Simulation summary

compound; case; theory; result
gaseous CuEt; name: ethylcopper; ωB97X-D3(BJ); "Hirshfeld charge of the copper atom 0.27 e; Hirshfeld partial charge on the ethyl (Et) ligand -0.27 e"
gaseous CuCp(PF3)⁻; doublet, anion of: (cyclopentadienyl)(trifluorophosphine)copper; ωB97X-D3(BJ); "Hirshfeld charge of the copper atom 0.31 e; Cp ligand charge (Hirshfeld) -0.62 e; Hirshfeld charge on the PF3 ligand -0.69 e; Cu Hirshfeld spin population 0.08; Hirshfeld spin population on the Cp ligand 0.01; Hirshfeld spin population on the trifluorophosphine ligand 0.90"